Calculated properties

Calculations on lanthanum titanium oxynitride in I2_12_12_1 (gap: HSE06, wavelength: 589, thickness: 500) with an independent-particle absorption spectrum (r2SCAN, shifted to HSE06's gap) yield a computed absorption onset relative to the band gap of 0.03 eV, an optical constant n at 589 nm of 2.94 and a double refraction for 589 nm light of 0.722.
With an independent-particle absorption spectrum (r2SCAN, shifted to HSE06's gap), we obtain for Ga2As2H2ICl in P3m1 a computed absorption onset relative to the band gap of 0.08 eV, a double refraction for 589 nm light of 0.420 and an optical constant n at 589 nm of 2.62.
With an independent-particle absorption spectrum (r2SCAN+rVV10, shifted to HSE06's gap), we obtain for Rb2Te2 in Pbam a computed absorption onset relative to the band gap of 0.46 eV, a double refraction for 589 nm light of 0.612 and an optical constant n at 589 nm of 2.39.
Calculations on Pb2ScNbO6 in R3 with an independent-particle absorption spectrum (r2SCAN, shifted to HSE06's gap) yield a computed absorption onset relative to the band gap of 0.06 eV, a double refraction for 589 nm light of 0.047 and an optical constant n at 589 nm of 2.46.
Calculations on MnPdO4 in P2/c (gap: HSE06, wavelength: 193, thickness: 500) with an independent-particle absorption spectrum (r2SCAN+U, shifted to HSE06's gap) yield a computed absorption onset relative to the band gap of 0.18 eV, an optical constant n at 193 nm of 1.78 and a double refraction for 193 nm light of 0.064.
With an independent-particle absorption spectrum (r2SCAN, shifted to HSE06's gap), we obtain for AgUS3 in Pnma a computed absorption onset relative to the band gap of 0.13 eV, a double refraction for 589 nm light of 0.371 and an optical constant n at 589 nm of 3.57.
With an independent-particle absorption spectrum (r2SCAN, shifted to HSE06's gap), we obtain for mercurous tungstate in C2/c a computed absorption onset relative to the band gap of 0.16 eV, a double refraction for 589 nm light of 0.539 and an optical constant n at 589 nm of 2.47.
With an independent-particle absorption spectrum (r2SCAN+rVV10, shifted to HSE06's gap), we obtain for Mg3P8Te3 in P2_1/m a computed absorption onset relative to the band gap of 0.02 eV, a double refraction for 589 nm light of 0.362 and an optical constant n at 589 nm of 2.72.
With an independent-particle absorption spectrum (r2SCAN, shifted to G0W0's gap), we obtain for DyTaN2Se in P3m1 (remark: 4f levels left out) a computed absorption onset relative to the band gap of 0.96 eV, a double refraction for 589 nm light of 0.134 and an optical constant n at 589 nm of 3.26.
With an independent-particle absorption spectrum (r2SCAN, shifted to G0W0's gap), we obtain for Mg2Cd3Se5 in I-4m2 a computed absorption onset relative to the band gap of 0.03 eV, a double refraction for 589 nm light of 0.004 and an optical constant n at 589 nm of 2.37.
Calculations on SrTa2Si4O14 in Cm (gap: HSE06, wavelength: 589, thickness: 500) with an independent-particle absorption spectrum (r2SCAN, shifted to HSE06's gap) yield a computed absorption onset relative to the band gap of 0.10 eV, an optical constant n at 589 nm of 1.74 and a double refraction for 589 nm light of 0.096.
Calculations on Mg2BeP2 in P6_3/mmc with an independent-particle absorption spectrum (r2SCAN, shifted to G0W0's gap) yield a computed absorption onset relative to the band gap of 1.28 eV, a double refraction for 589 nm light of 0.135 and an optical constant n at 589 nm of 2.71.